Simulation summary

At the HSE06 level, BaLaMn2O5 [No. 123] shows a calculated band-gap energy of 0.00 eV.

At the HSE06 level, Li3AlMo2O6(AsO4)2 [No. 2] shows a calculated band-gap energy of 4.49 eV.

At the HSE06 level, C12H12BBrCdN8 [No. 85] shows a calculated band-gap energy of 5.59 eV.

According to HSE06, Am7O12 [No. 148] has a calculated band-gap energy of 0.00 eV.

According to r2SCAN, Na2CaTiO4 [No. 121] has a calculated band-gap energy of 4.35 eV.

According to HSE06, K2ScPaS4 [No. 10] has a calculated band-gap energy of 0.00 eV.

According to HSE06, Pr(ClO3)3·2H2O [No. 19] (remark: 4f levels left out) has a calculated band-gap energy of 6.97 eV.

According to HSE06, BaPH [No. 160] has a calculated band-gap energy of 1.50 eV.

According to r²SCAN+U, sarcopside-type Fe3(PO4)2 has a calculated band-gap energy of 3.22 eV.

At the r2SCAN level, Zr3Co8Pt [No. 160] shows a calculated band-gap energy of 0.00 eV.

According to HSE06, Bi2FeInO6 [No. 146] has a calculated band-gap energy of 3.48 eV.

According to HSE06, Cu2ZrTeSe2 [No. 12] has a calculated band-gap energy of 0.68 eV.

According to HSE06, La6PtO12 [No. 148] has a calculated band-gap energy of 1.05 eV.

At the HSE06 level, BaFe(AsO4)2 [C2/m] shows a calculated band-gap energy of 1.69 eV.

At the r2SCAN level, Na2HgCdF6 [P21/c] shows a calculated band-gap energy of 2.58 eV.

According to r2SCAN, Sr6InAl2 [No. 71] has a calculated band-gap energy of 0.00 eV.

At the r2SCAN level, BaCaLaBiO6 [P42/nnm] shows a calculated band-gap energy of 2.85 eV.

At the HSE06 level, NaV2Br6 [No. 12] shows a calculated band-gap energy of 1.09 eV.

According to HSE06, Li2PbCeCl8 [No. 2] has a calculated band-gap energy of 2.18 eV.

According to HSE06, Ba2ScF8 [C2/m] has a calculated band-gap energy of 2.05 eV.

According to r²SCAN+rVV10, Na3Er2TmTe6 [No. 12] (remark: 4f levels left out) has a calculated band-gap energy of 1.49 eV.

At the r2SCAN level, YPt2Al9 [I41/amd] shows a calculated band-gap energy of 0.00 eV.

According to r2SCAN, La2Pd6Sb [No. 12] has a calculated band-gap energy of 0.00 eV.

According to HSE06, NaSbF6 [Fm-3m] has a calculated band-gap energy of 7.71 eV.